First-principles data

r²SCAN run on Be4Na7KI16 (Pm) finished: computed band gap = 4.65 eV
r²SCAN run on SrBa3Na4H12 (Pm) finished: volume per atom = 16.2 Å^3/atom
DD-r2SCANH with spin-orbit coupling run on ScBaBr5 (C2/c) finished: lowest direct band-to-band transition energy minus band gap in DD-r2SCANH = 0.00 eV
r²SCAN run on Cu42Ba5P10 (P4/mmm) finished: volume per atom = 15.1 Å^3/atom
r²SCAN run on TaRb3O4 (C2) finished: total magnetic moment per atom = 0.00 μ_B/atom
HSE06 run on NaAsP2Se3S3 (R3) finished: computed band gap = 2.21 eV
r2SCAN, of the electrons alone, at long wavelengths run on Ca2SbO3(OH)3 (P63cm) finished: real part of the refractive index = 1.705, birefringence δ = 0.009
DD-r2SCANH with spin-orbit coupling run on Mg2SrSb2 (P-3m1) finished: lowest direct band-to-band transition energy minus band gap in DD-r2SCANH = 0.77 eV
r²SCAN run on Sn3Ni4Zr4Sb (P-43m) finished: logarithmic moment ω_log of the Eliashberg spectral function at the r2SCAN level = 21.1 meV, λ⟨ω²⟩ = 73 meV²
r2SCAN+D4 run on AlSiSe3 (P-31m) finished: total magnetic moment per atom = 0.00 μ_B/atom
PBEsol, from the optical spectrum run on Cu4Y3Ge4 (Immm), wavelength: 300, thickness: 10 finished: plasma frequency ωp of the free electrons = 3.15 eV
r2SCAN+rVV10 run on V10Ge3Si3 (Fmm2) finished: largest principal plasma frequency = 2.11 eV, maximum-to-median ratio of the three principal plasma frequencies = 1.2
r2SCAN, for the best-conducting or the mean polarisation run on Lu2PdPt (Fm-3m) finished: energy ħω_pl of the lowest plasma resonance (highest-conductivity or mean polarisation) = 11.48 eV
r²SCAN run on BaSnH (P21/m) finished: volume per atom = 27.3 Å^3/atom
r²SCAN run on Al3Re2Si (P4mm) finished: formation energy = -0.40 eV per atom
r²SCAN run on IrCa2H4 (I4/mmm) finished: ρ(300 K) for 8 nm × 8 nm wire from r2SCAN = 62.5 uOhm cm
r²SCAN run on AuRhTh2 (P2_1/m) finished: formation energy = -0.84 eV per atom
r²SCAN run on Hf3GdH8 (Pm-3m) (remark: the magnetic order is undecided) finished: max. atomic moment = 6.86 μB, net magnetization = 0.75 T, absolute DOS spin polarization at EF = 23 %, energy of the lowest non-ferromagnetic order relative to the ferromagnetic state = 3 meV per magnetic atom
Boltzmann equation in r2SCAN run on Zr2LaNaO6 (Pmc2_1), temperature: 300 finished: avg. lattice thermal conductivity (LTC) at 300 K with the r2SCAN meta-GGA = 3.08 W/(m·K), lattice thermal conductivity along the least conductive direction at 300 K (BTE, r2SCAN) = 2.55 W/(m·K), κL,max/κL,min at 300 K (r2SCAN, BTE) = 1.32, average relative linewidth ⟨Γ/ω⟩ at 300 K from the r2SCAN phonon Boltzmann equation = 3.7 %, fraction of the phonon thermal conductivity carried by interband tunneling at 300 K (r2SCAN BTE) = 20 %
r²SCAN run on Li2Ca2C3O9 (Amm2) finished: formation energy = -2.25 eV per atom
r²SCAN run on AlInCa (Pnma) finished: solar absorptance αs (flat surface) = 42 %, plasmonic FOM (−Re ε/Im ε) at 300 nm = 1.12, reflectance at 300 nm = 65 %, T_vis (daylight, 10 nm thick film) = 15 %
r²SCAN run on La3BS6 (Cmc2_1) finished: total magnetic moment per atom = 0.00 μ_B/atom
optB86b-vdW run on TiLuO3I (C2/m) finished: volume per atom = 18.6 Å^3/atom
r2SCAN with independent particles and HSE06's gap, at 589 nm run on Nb2Sb3O11B (P-1) finished: Δn at 589 nm (for hν < direct Eg) = 0.060, sub-direct-gap refractive index n(589 nm) = 2.27